DFT results

Formula & Space group & System & Theory & Remark & EA [eV] & measured \\
\hline
orthorhombic Na2CdCl4(010) slab & Pbam & 11.8 Å film & GGA-PBE & - & 3.1 & - \\
zinc telluride (ZnTe) & - & (110) face, 10.9 Å film & GGA-PBE & - & 3.6 & ZnTe (cubic, F-43m): electron affinity = 3.5 eV \\
O3-sodium cobalt oxide(11-20) slab & R-3m & 7.2 Å film & r²SCAN+rVV10 & - & 3.3 & - \\
tetragonal Mg3ZnO4(110) slab & P4/mmm & 10.6 Å film & PBE+D3(BJ) & - & 2.4 & - \\
CaBe2CS & P3m1 & (11-20) surface, 3.4 Å film & GGA-PBEsol & - & 1.7 & - \\
monoclinic WMoSe2Te2 & Cm & ultrathin sheet, 2 layers & rev-vdW-DF2 & - & 4.1 & - \\
rhombohedral In2TeSe & R3m & ultrathin sheet, 2 layers & r²SCAN+D3(BJ) & - & 4.5 & - \\
LiNbO3-type lithium metatantalate(11-20) slab & - & 10.4 Å film & r²SCAN & - & 3.1 & - \\
trigonal GaAlPSb(11-20) slab & P3m1 & 8.3 Å film & revPBE & - & 3.8 & - \\
monoclinic Hf2PS2Cl & Pm & ultrathin sheet, 4 layers & optB86b-vdW & doubtful & 5.5 & - \\
trigonal In2AlP2As(11-20) slab & P3m1 & 10.4 Å film & rev-vdW-DF2 & - & 4.3 & - \\
AgTcO4 & I41/a & (001) surface, 8.3 Å film & LDA & - & 6.1 & - \\
monoclinic CuSb4AlTe8 & C2/m & ultrathin sheet, 1 layer & rev-vdW-DF2 & - & 3.5 & - \\
monoclinic SnGeSeTe & Pm & ultrathin sheet, 2 layers & PBE0@PBE & doubtful & 4.2 & - \\
Al5P2As3 & I-4m2 & (100) surface, 7.9 Å film & LDA & - & 4.3 & - \\
rhombohedral Zn2AsBr(11-20) slab & R3m & 6.1 Å film & r²SCAN+rVV10 & - & 3.7 & - \\
aluminium nitride (AlN) & - & (11-20) face, 9.3 Å film & HSE06@PBE & - & 2.5 & AlN (P63mc): electron affinity = 1.9 eV \\
Ge2Sb2Te5 & P-1 & (110) surface, 10.1 Å film & LAK & - & 4.4 & - \\
Ta2O5 & Cmmm & (010) surface, 6.6 Å film & GGA-PBE & - & 3.7 & Ta2O5 (phase not stated): electron affinity = 3.2 eV \\
beta-BaZn2As2(101) slab & I4/mmm & 3.9 Å film & AM05 & - & 2.9 & - \\
strontia (SrO) & - & thin film exposing the (001) face, about 13 Å thick, with Cd for the outermost Sr & HSE03 & - & 4.8 & - \\
orthorhombic tungsten dioxydichloride (WO2Cl2) & Pmc21 & ultrathin sheet, 1 layer & rev-vdW-DF2 & - & 6.2 & - \\
rhombohedral Zr2Co2PSb(11-20) slab & R3m & 4.2 Å film & GGA-PBE & - & 3.4 & - \\
LiAgCl2 & P4/mmm & (110) surface, 8.0 Å film & RPBE & - & 3.2 & - \\